First-principles data

compound; system; functional; remark; result
Hf(CH3O)(MeCp)2(CH3) adsorbed on Si-terminated HfSi(210) (axes b < c < a); -; rev-vdW-DF2; -; "longest carbon-carbon bond length in the adsorbate 1.50 angstrom; d(Hf–O) in the adsorbate 2.29 angstrom; d(C–O) in the adsorbate 1.44 angstrom"
Ru(chd)(CO)3 adsorbed on Al/Ru-terminated RuAl(110); chd: 1,3-cyclohexadiene; rev-vdW-DF2; -; "longest carbon-carbon bond length in the adsorbate 1.54 angstrom; maximum C-O bond length within the adsorbate 1.25 angstrom"
Co(CH2CHCH)(CO)3 adsorbed on the Co/Si-terminated CoSi2(110) surface; -; rev-vdW-DF2; -; "longest carbon-carbon bond length in the adsorbate 1.52 angstrom; maximum C-O bond length within the adsorbate 1.28 angstrom"
adsorbed cyclic CH(SiCl3)CHCHCHCH on the Ti5Si3(0001) surface exposing both Si and Ti; -; rev-vdW-DF2; the program warned about an electronic state; longest carbon-carbon bond length in the adsorbate 1.54 angstrom
Ni(iPr-dad)2 adsorbed on Al/Ni-terminated NiAl(110) precovered with 7.3 CH3 per nm²; 1.64 nm² cell, iPr-dad: 1,4-diisopropyl-1,4-diazabutadiene; rev-vdW-DF2; -; "longest carbon-carbon bond length in the adsorbate 1.53 angstrom; maximum Ni-N bond length within the adsorbate 1.89 angstrom; maximum C-N bond length within the adsorbate 1.47 angstrom"